Relaxed structures from a DFT study of the reaction La-O-H* + SiCl4 → La-O-SiCl3* + HCl (next cycle's ligand exchange; following O-H* + LaCp3 → O-La(C5H5)2* + CpH and then O-La(C5H5)2* + H2O → O-La(C5H5)(OH)* + CpH and then O-La(C5H5)(OH)* + H2O → O-La(OH)2* + CpH; the grafted La is bonded to two O and two OH of the surface) on α-cristobalite SiO2(101) with 4.9 single silanols per nm²

They can include metastable forms, forms that only their symmetry keeps from distorting, and reference structures, such as a clean host or a free molecule. Many lattices were held, and may come from another functional. Learned potentials proposed many of the starting structures, and made any amorphous part.

A slab (3 Cl, 16 H, 1 La, 66 O and 33 Si atoms), relaxed in r2SCAN+rVV10 with the first 40 atoms held:
119
Lattice="12.8567 0 0 -2.0524 12.6918 0 0 0 27.5" pbc="T T F"
H 7.08 2.814 6
H 3.353 5.987 6
H -0.375 9.16 6
H 8.755 12.333 6
H 1.73 0.184 6.474
H 10.859 3.357 6.474
H 7.132 6.53 6.474
H 3.405 9.703 6.474
O 5.86 1.102 7.332
O 2.133 4.275 7.332
O 11.262 7.448 7.332
O 7.535 10.621 7.332
Si 6.589 2.542 7.355
Si 2.862 5.715 7.355
Si -0.866 8.888 7.355
Si 8.264 12.061 7.355
Si 2.254 0.294 7.843
O 9.266 0.518 7.774
Si 11.383 3.467 7.843
O 5.539 3.691 7.774
Si 7.656 6.64 7.843
O 1.812 6.864 7.774
Si 3.929 9.813 7.843
O 10.942 10.037 7.774
O 0 2.816 7.898
O 9.129 5.989 7.898
O 5.402 9.162 7.898
O 1.675 12.335 7.898
Si 5.232 0.017 8.345
O 2.383 1.84 8.29
Si 1.505 3.19 8.345
O 11.512 5.013 8.29
Si 10.634 6.363 8.345
O 7.785 8.186 8.29
Si 6.907 9.536 8.345
O 4.058 11.358 8.29
O 7.806 2.577 8.414
O 4.078 5.75 8.414
O 0.351 8.923 8.414
O 9.48 12.096 8.414
Si 9.109 1.724 8.85
Si 5.374 4.892 8.844
O 10.41 2.677 8.865
O 6.679 5.845 8.865
Si 1.652 8.063 8.852
O 2.951 9.026 8.866
Si 10.777 11.237 8.853
O -0.771 12.186 8.868
O 5.281 0.619 9.846
O 1.539 3.816 9.832
O 10.674 6.992 9.829
O 6.904 10.177 9.831
O 5.136 4.287 10.315
O 1.467 7.473 10.341
O 10.547 10.669 10.349
O 8.935 1.168 10.358
O 0.103 2.135 11.238
O 9.172 5.369 11.242
Si 4.551 0.423 11.265
Si 0.887 3.558 11.284
Si 10.017 6.751 11.28
O 5.468 8.521 11.275
Si 6.262 9.924 11.288
O 1.708 11.701 11.27
O 3.588 1.664 11.569
O -0.146 4.755 11.617
O 9.016 7.979 11.599
O 5.249 11.143 11.654
Si 5.657 4.5 11.829
Si 9.422 1.405 11.884
Si 1.948 7.673 11.875
Si 11.042 10.852 11.879
O 7.122 3.83 11.981
O 3.42 7.062 12.112
O -0.351 10.19 12.056
O 10.875 0.768 12.152
O 5.826 6.069 12.169
O 2.051 9.25 12.238
O 9.521 2.964 12.288
Si 8.623 4.31 12.334
Si 1.181 10.597 12.332
O -1.665 12.41 12.277
Si 12.435 1.114 12.387
O 2.024 3.558 12.431
O 11.168 6.721 12.412
Si 4.969 7.425 12.376
O 7.435 9.946 12.401
O 5.686 0.388 12.459
Si 5.047 12.306 12.744
O 8.338 0.633 12.815
Si 3.371 2.729 12.808
O 4.629 3.765 12.823
Si -0.351 5.874 12.779
O 0.889 6.916 12.823
Si 8.752 9.073 12.762
O 10.009 10.089 12.861
O -0.207 1.801 13.849
O 8.729 5.073 13.769
O 1.404 11.315 13.781
O 5.17 8.012 13.87
H 0.698 1.796 14.193
O 3.268 1.949 14.187
O -0.518 5.181 14.228
H 6.078 8.089 14.193
O 8.409 8.329 14.166
H -0.537 4.218 14.265
H 8.756 7.434 14.282
O 4.735 11.744 14.252
H 8.725 4.521 14.561
H 1.166 10.956 14.664
H 5.468 11.641 14.883
La 4.706 0.475 15.159
Cl 9.361 2.556 15.767
O 6.541 1.466 16.136
O 1.573 11.709 16.373
Cl 6.703 12.185 16.704
Si 7.972 1.415 16.772
H 1.299 11.249 17.168
Cl 8.027 1.989 18.719

A slab (3 Cl, 16 H, 1 La, 66 O and 33 Si atoms), relaxed in r2SCAN+rVV10 with the first 40 atoms held:
119
Lattice="12.8567 0 0 -2.0524 12.6918 0 0 0 27.5" pbc="T T F"
H 7.08 2.814 6
H 3.353 5.987 6
H -0.375 9.16 6
H 8.755 12.333 6
H 1.73 0.184 6.474
H 10.859 3.357 6.474
H 7.132 6.53 6.474
H 3.405 9.703 6.474
O 5.86 1.102 7.332
O 2.133 4.275 7.332
O 11.262 7.448 7.332
O 7.535 10.621 7.332
Si 6.589 2.542 7.355
Si 2.862 5.715 7.355
Si -0.866 8.888 7.355
Si 8.264 12.061 7.355
Si 2.254 0.294 7.843
O 9.266 0.518 7.774
Si 11.383 3.467 7.843
O 5.539 3.691 7.774
Si 7.656 6.64 7.843
O 1.812 6.864 7.774
Si 3.929 9.813 7.843
O 10.942 10.037 7.774
O 0 2.816 7.898
O 9.129 5.989 7.898
O 5.402 9.162 7.898
O 1.675 12.335 7.898
Si 5.232 0.017 8.345
O 2.383 1.84 8.29
Si 1.505 3.19 8.345
O 11.512 5.013 8.29
Si 10.634 6.363 8.345
O 7.785 8.186 8.29
Si 6.907 9.536 8.345
O 4.058 11.358 8.29
O 7.806 2.577 8.414
O 4.078 5.75 8.414
O 0.351 8.923 8.414
O 9.48 12.096 8.414
Si 9.105 1.722 8.843
Si 5.381 4.894 8.847
O 10.41 2.672 8.865
O 6.679 5.854 8.861
Si 1.649 8.062 8.851
O 2.949 9.024 8.868
Si 10.776 11.239 8.852
O -0.769 12.185 8.869
O 1.546 3.788 9.845
O 10.68 7.021 9.815
O 6.886 10.186 9.83
O 5.285 0.604 9.852
O 8.888 1.147 10.333
O 5.219 4.295 10.331
O 1.445 7.455 10.333
O 10.533 10.684 10.35
O 9.244 5.318 11.185
Si 4.59 0.434 11.291
O 0.121 2.121 11.293
Si 0.92 3.534 11.312
Si 10.015 6.74 11.251
O 5.435 8.545 11.267
Si 6.252 9.937 11.294
O 1.729 11.717 11.332
O 3.632 1.685 11.578
O -0.111 4.744 11.625
O 8.976 7.923 11.597
O 5.253 11.148 11.707
Si 9.428 1.366 11.84
Si 5.715 4.548 11.853
Si 1.946 7.648 11.861
Si 11.028 10.83 11.882
O 10.874 0.678 12.015
O -0.356 10.171 12.015
O 7.185 3.914 12.099
O 3.416 7.031 12.076
O 9.589 2.925 12.223
O 5.854 6.123 12.171
O 2.05 9.229 12.204
Si 8.732 4.291 12.337
Si 1.172 10.567 12.314
O -1.682 12.373 12.348
Si 12.4 1.075 12.386
O 11.175 6.741 12.379
Si 4.949 7.447 12.367
O 7.439 9.919 12.39
O 5.712 0.392 12.488
O 2.061 3.556 12.453
O 8.355 0.654 12.817
Si 3.432 2.753 12.818
O 4.657 3.823 12.816
Si -0.363 5.878 12.752
O 0.899 6.89 12.835
Si 8.737 9.03 12.757
O 10.013 10.025 12.844
Si 5.075 12.305 12.815
O 12.53 1.813 13.826
O 8.959 4.991 13.794
O 1.311 11.172 13.845
O 5.073 8.039 13.865
H 9.865 4.952 14.136
O 3.412 1.976 14.201
O -0.725 5.175 14.176
H 5.954 8.223 14.215
O 8.409 8.302 14.171
H 8.671 7.378 14.267
O 4.851 11.726 14.314
H -0.307 4.326 14.362
H 0.67 10.797 14.481
H -0.116 1.297 14.616
H 5.079 12.37 15.058
La 4.589 0.358 15.167
Cl -1.095 10.28 15.755
O 6.569 0.858 16.06
H 7.212 1.367 16.557
O 0.996 12.234 16.642
Cl 0.214 0.594 16.855
Si -0.448 11.773 17.04
Cl -0.618 11.057 18.927

A slab (3 Cl, 16 H, 1 La, 66 O and 33 Si atoms), relaxed in r2SCAN+rVV10 with the first 40 atoms held:
119
Lattice="12.8567 0 0 -2.0524 12.6918 0 0 0 27.5" pbc="T T F"
H 7.08 2.814 6
H 3.353 5.987 6
H -0.375 9.16 6
H 8.755 12.333 6
H 1.73 0.184 6.474
H 10.859 3.357 6.474
H 7.132 6.53 6.474
H 3.405 9.703 6.474
O 5.86 1.102 7.332
O 2.133 4.275 7.332
O 11.262 7.448 7.332
O 7.535 10.621 7.332
Si 6.589 2.542 7.355
Si 2.862 5.715 7.355
Si -0.866 8.888 7.355
Si 8.264 12.061 7.355
Si 2.254 0.294 7.843
O 9.266 0.518 7.774
Si 11.383 3.467 7.843
O 5.539 3.691 7.774
Si 7.656 6.64 7.843
O 1.812 6.864 7.774
Si 3.929 9.813 7.843
O 10.942 10.037 7.774
O 0 2.816 7.898
O 9.129 5.989 7.898
O 5.402 9.162 7.898
O 1.675 12.335 7.898
Si 5.232 0.017 8.345
O 2.383 1.84 8.29
Si 1.505 3.19 8.345
O 11.512 5.013 8.29
Si 10.634 6.363 8.345
O 7.785 8.186 8.29
Si 6.907 9.536 8.345
O 4.058 11.358 8.29
O 7.806 2.577 8.414
O 4.078 5.75 8.414
O 0.351 8.923 8.414
O 9.48 12.096 8.414
Si 9.104 1.723 8.842
Si 5.381 4.894 8.846
O 10.412 2.67 8.868
O 6.679 5.854 8.862
Si 1.65 8.063 8.854
O 2.951 9.022 8.866
Si 10.777 11.238 8.856
O -0.771 12.188 8.868
O 5.267 0.617 9.848
O 10.673 7.021 9.815
O 6.917 10.178 9.828
O 1.543 3.779 9.851
O 8.869 1.157 10.335
O 5.211 4.291 10.327
O 1.453 7.477 10.346
O 10.547 10.685 10.358
O 9.224 5.32 11.176
Si 10 6.741 11.249
O 5.42 8.549 11.248
Si 4.541 0.429 11.272
O 0.114 2.127 11.318
Si 0.916 3.539 11.321
Si 6.248 9.932 11.271
O 1.689 11.711 11.279
O 3.601 1.685 11.588
O -0.114 4.754 11.621
O 8.962 7.931 11.591
O 5.25 11.165 11.612
Si 9.397 1.372 11.845
Si 5.695 4.549 11.85
Si 1.93 7.679 11.883
Si 11.019 10.844 11.9
O 10.837 0.675 12.023
O 7.164 3.919 12.105
O 3.402 7.069 12.119
O -0.367 10.202 12.08
O 9.555 2.927 12.241
O 5.834 6.127 12.157
O 2.023 9.253 12.249
Si 8.709 4.304 12.337
Si 12.359 1.088 12.393
O 11.155 6.738 12.379
Si 4.947 7.46 12.366
O 7.408 9.925 12.397
Si 1.166 10.613 12.354
O -1.724 12.39 12.358
O 5.683 0.387 12.459
O 2.043 3.552 12.476
Si 5.039 12.299 12.728
O 8.327 0.631 12.814
Si 3.417 2.748 12.838
O 4.637 3.829 12.81
Si -0.376 5.884 12.751
O 0.88 6.902 12.838
Si 8.717 9.037 12.75
O 9.986 10.036 12.849
O 12.453 1.842 13.833
O 8.934 5.036 13.778
O 1.403 11.331 13.792
O 5.147 8.063 13.855
O 3.435 1.984 14.225
H 9.824 4.958 14.155
O -0.733 5.179 14.175
H 6.054 8.127 14.184
O 8.37 8.296 14.156
O 4.73 11.695 14.217
H 8.664 7.381 14.256
H -0.295 4.34 14.365
H 12.012 1.44 14.587
H 1.188 11.005 14.704
H 5.466 11.534 14.834
La 4.76 0.443 15.185
Cl 9.461 2.308 15.754
O 6.651 1.248 16.235
O 1.564 11.626 16.324
Cl 6.802 11.895 16.573
Si 8.116 1.143 16.779
H 1.342 11.148 17.124
Cl 8.296 1.598 18.752

A slab (3 Cl, 16 H, 1 La, 66 O and 33 Si atoms), relaxed in r2SCAN+rVV10 with the first 40 atoms held:
119
Lattice="12.8567 0 0 -2.0524 12.6918 0 0 0 27.5" pbc="T T F"
H 7.08 2.814 6
H 3.353 5.987 6
H -0.375 9.16 6
H 8.755 12.333 6
H 1.73 0.184 6.474
H 10.859 3.357 6.474
H 7.132 6.53 6.474
H 3.405 9.703 6.474
O 5.86 1.102 7.332
O 2.133 4.275 7.332
O 11.262 7.448 7.332
O 7.535 10.621 7.332
Si 6.589 2.542 7.355
Si 2.862 5.715 7.355
Si -0.866 8.888 7.355
Si 8.264 12.061 7.355
Si 2.254 0.294 7.843
O 9.266 0.518 7.774
Si 11.383 3.467 7.843
O 5.539 3.691 7.774
Si 7.656 6.64 7.843
O 1.812 6.864 7.774
Si 3.929 9.813 7.843
O 10.942 10.037 7.774
O 0 2.816 7.898
O 9.129 5.989 7.898
O 5.402 9.162 7.898
O 1.675 12.335 7.898
Si 5.232 0.017 8.345
O 2.383 1.84 8.29
Si 1.505 3.19 8.345
O 11.512 5.013 8.29
Si 10.634 6.363 8.345
O 7.785 8.186 8.29
Si 6.907 9.536 8.345
O 4.058 11.358 8.29
O 7.806 2.577 8.414
O 4.078 5.75 8.414
O 0.351 8.923 8.414
O 9.48 12.096 8.414
Si 9.109 1.724 8.85
Si 5.374 4.893 8.844
O 10.41 2.677 8.866
O 6.68 5.845 8.865
Si 1.652 8.064 8.852
O 2.952 9.026 8.867
Si 10.777 11.238 8.853
O -0.77 12.187 8.868
O 5.281 0.62 9.846
O 1.54 3.816 9.832
O 10.676 6.992 9.829
O 6.904 10.178 9.831
O 5.136 4.287 10.314
O 1.468 7.473 10.341
O 10.546 10.67 10.349
O 8.931 1.165 10.356
O 0.106 2.133 11.24
O 9.178 5.366 11.243
Si 4.553 0.421 11.265
Si 0.89 3.556 11.286
Si 10.022 6.749 11.281
O 5.472 8.518 11.275
Si 6.265 9.923 11.289
O 1.711 11.698 11.266
O 3.587 1.659 11.571
O -0.143 4.753 11.62
O 9.02 7.975 11.604
O 5.25 11.139 11.658
Si 5.659 4.498 11.827
Si 9.422 1.402 11.882
Si 1.951 7.673 11.875
Si 11.044 10.851 11.879
O 7.124 3.828 11.979
O 10.875 0.762 12.146
O 3.423 7.061 12.109
O -0.349 10.188 12.053
O 5.827 6.067 12.171
O 2.053 9.25 12.236
O 9.523 2.96 12.287
Si 8.626 4.306 12.332
Si 1.182 10.596 12.329
O -1.664 12.409 12.279
Si 12.433 1.111 12.385
O 2.028 3.555 12.431
O 11.173 6.718 12.412
Si 4.972 7.423 12.376
O 7.439 9.946 12.399
O 5.688 0.385 12.459
Si 5.048 12.304 12.746
O 8.339 0.631 12.815
Si 3.374 2.726 12.81
O 4.633 3.762 12.821
Si -0.344 5.873 12.781
O 0.894 6.917 12.825
Si 8.754 9.072 12.764
O 10.012 10.087 12.862
O -0.219 1.798 13.849
O 8.733 5.067 13.768
O 1.404 11.315 13.777
O 5.171 8.011 13.87
H 0.684 1.802 14.196
O 3.274 1.95 14.191
O -0.502 5.183 14.233
H 6.078 8.091 14.194
O 8.408 8.331 14.169
H -0.569 4.222 14.268
H 8.758 7.439 14.29
O 4.736 11.745 14.255
H 8.717 4.514 14.559
H 1.151 10.958 14.656
H 5.469 11.641 14.885
La 4.7 0.468 15.167
Cl 9.338 2.548 15.771
O 6.529 1.446 16.168
O 1.546 11.713 16.373
Cl 6.702 12.17 16.706
Si 7.967 1.398 16.789
H 1.261 11.262 17.17
Cl 8.046 1.967 18.737

A slab (3 Cl, 16 H, 1 La, 66 O and 33 Si atoms), relaxed in r2SCAN+rVV10 with the first 40 atoms held:
119
Lattice="12.8567 0 0 -2.0524 12.6918 0 0 0 27.5" pbc="T T F"
H 7.08 2.814 6
H 3.353 5.987 6
H -0.375 9.16 6
H 8.755 12.333 6
H 1.73 0.184 6.474
H 10.859 3.357 6.474
H 7.132 6.53 6.474
H 3.405 9.703 6.474
O 5.86 1.102 7.332
O 2.133 4.275 7.332
O 11.262 7.448 7.332
O 7.535 10.621 7.332
Si 6.589 2.542 7.355
Si 2.862 5.715 7.355
Si -0.866 8.888 7.355
Si 8.264 12.061 7.355
Si 2.254 0.294 7.843
O 9.266 0.518 7.774
Si 11.383 3.467 7.843
O 5.539 3.691 7.774
Si 7.656 6.64 7.843
O 1.812 6.864 7.774
Si 3.929 9.813 7.843
O 10.942 10.037 7.774
O 0 2.816 7.898
O 9.129 5.989 7.898
O 5.402 9.162 7.898
O 1.675 12.335 7.898
Si 5.232 0.017 8.345
O 2.383 1.84 8.29
Si 1.505 3.19 8.345
O 11.512 5.013 8.29
Si 10.634 6.363 8.345
O 7.785 8.186 8.29
Si 6.907 9.536 8.345
O 4.058 11.358 8.29
O 7.806 2.577 8.414
O 4.078 5.75 8.414
O 0.351 8.923 8.414
O 9.48 12.096 8.414
Si 9.109 1.725 8.846
Si 5.374 4.893 8.844
O 10.41 2.678 8.866
O 6.68 5.845 8.865
Si 1.651 8.063 8.851
O 2.951 9.025 8.866
Si 10.777 11.237 8.852
O -0.771 12.186 8.868
O 5.287 0.615 9.848
O 1.536 3.813 9.834
O 10.677 6.989 9.83
O 6.895 10.178 9.833
O 5.142 4.286 10.315
O 1.467 7.465 10.337
O 10.541 10.665 10.345
O 8.932 1.167 10.351
O 0.111 2.124 11.244
O 9.194 5.351 11.246
O 1.713 11.683 11.249
Si 4.553 0.405 11.263
Si 0.893 3.548 11.29
Si 10.03 6.739 11.284
O 5.486 8.505 11.279
Si 6.27 9.914 11.297
O 3.59 1.645 11.573
O -0.14 4.742 11.634
O 9.022 7.96 11.609
O 5.251 11.121 11.692
Si 5.668 4.488 11.829
Si 9.429 1.396 11.873
Si 1.96 7.664 11.868
Si 11.049 10.839 11.872
O 7.134 3.817 11.977
O -0.344 10.171 12.031
O 10.878 0.745 12.128
O 3.431 7.047 12.095
O 5.836 6.055 12.181
O 2.065 9.239 12.227
O 9.535 2.949 12.296
Si 8.636 4.296 12.335
Si 1.185 10.581 12.315
O -1.657 12.396 12.274
Si 12.435 1.095 12.382
O 2.037 3.546 12.43
O 11.182 6.713 12.413
Si 4.977 7.411 12.376
O 7.451 9.937 12.4
O 5.678 0.359 12.468
O 8.336 0.639 12.802
Si 3.381 2.714 12.808
O 4.644 3.744 12.82
Si -0.335 5.871 12.788
O 0.905 6.911 12.824
Si 8.764 9.061 12.766
Si 5.052 12.305 12.759
O 10.024 10.073 12.86
O 8.742 5.054 13.769
O 1.397 11.298 13.761
O -0.238 1.773 13.851
O 5.159 8 13.872
H 0.659 1.786 14.212
O 3.278 1.939 14.19
O -0.475 5.199 14.249
H 6.062 8.093 14.203
O 8.422 8.326 14.175
H -0.634 4.25 14.294
H 8.769 7.432 14.295
O 4.786 11.793 14.298
H 8.625 4.527 14.571
H 1.135 10.966 14.653
H 5.545 11.856 14.903
La 4.668 0.437 15.169
Cl 9.184 0.223 16.218
O 6.421 1.427 16.269
O 1.459 11.646 16.307
Cl 8.666 3.44 16.646
Si 7.817 1.59 16.96
H 1.201 11.183 17.106
Cl 7.768 1.328 18.975
